DFT results

Within rev-vdW-DF2, InGaSe2 (Cm) is found to have an average volume per atom of 27.3 Å3/atom. FeCoPtNi (Pmmm) (+1.6% uniaxial strain along [001]) was studied in DFT (PBEsol), where its maximum distance from Co to its first-shell neighbors equals 2.591 Å.